According to r2SCAN, Pt7Sb in Fm-3m has an electrons' mean free path at 300 K of 2.279 nm. At the PBEsol level, 3R-calcium disilicide in No. 166 (-2.4% uniaxial strain along [11-20]) shows an electrons' mean free path at 300 K of 13.88 nm. At the PBEsol level, rock-salt zirconium(III) nitride shows an electrons' mean free path at 300 K of 6.094 nm. At the PBEsol level, B32 LiCd shows an electrons' mean free path at 300 K of 13.30 nm. At the PBEsol level, TiAgGa$_2$ in No. 187 (remark: doubtful) shows an electrons' mean free path at 300 K of 5.851 nm. According to PBEsol, body-centered cubic vanadium metal has an electrons' mean free path at 300 K of 1.525 nm. At the PBEsol level, AuCu3-type YIn$_3$ (at 8 GPa) shows an electrons' mean free path at 300 K of 12.81 nm. At the PBEsol level, NaCl-type tin monoarsenide shows an electrons' mean free path at 300 K of 12.56 nm.